When a surface Ti atom (bonded to 5 N, and to Pt of the adsorbate; 0.2 Å above the adsorbate-free surface's top heavy atom) beside intact adsorbed Pt(MeCp)Me3 on bare TiN(100) (coverage 0.86 per nm²) is calculated with r2SCAN ΔSCF on r2SCAN+rVV10 geometries (remark: its lab check passed, but had no case like this; partly dissociated, with a bond stretched by over 18%; its calibration, in a metal, may not carry over), the binding energy of the Ti 2p3/2 photoemission line (zero at the Fermi level, calibrated using one measured line) is 455.44 eV.

When a surface Ti atom (bonded to 8 Si, and to N of the adsorbate; level with the adsorbate-free surface's top heavy atom) beside intact adsorbed NF3 on bare C54-TiSi2(001) (coverage 0.64 per nm²) is calculated with r2SCAN ΔSCF on r2SCAN+rVV10 geometries (remark: its lab check passed, but had no case like this; the thin slab distorts; the surface is metastable, as it has a lower form; its calibration, in a metal, may not carry over; at best metastable, as a reacted form is lower), the binding energy of the Ti 2p3/2 photoemission line (zero at the Fermi level, calibrated using one measured line) is 453.75 eV.